Calculated properties

Crystal & Space group & System & Theory & Result \\
\hline
U₂Al & #12 & - & r2SCAN & calculated band gap 0.00 eV \\
YSb₃S₆ & #11 & (101̄) face & r2SCAN+rVV10 & γ_surf 0.28 J/m² \\